Computed values

B3LYP-D4/C-PCM with no outer waters predicts that aqueous-phase [Zr(C4H5NO4)(OH)2(H2O)2] (distorted pentagonal bipyramidal, singlet, ligand bound by 1 amine N and 2 carboxyl O; ligand, in any protonation state: L-aspartate) has a shortest bond length from Zr to the ligand's carboxyl O of 2.138 Å, a longest bond length from Zr to the ligand's carboxyl O of 2.197 Å, a bond length from Zr to the ligand's amine N of 2.384 Å, a shortest bond length from Zr to hydroxide of 1.997 Å, a longest bond length from Zr to hydroxide of 2.034 Å and a shortest bond length from Zr to water of 2.311 Å.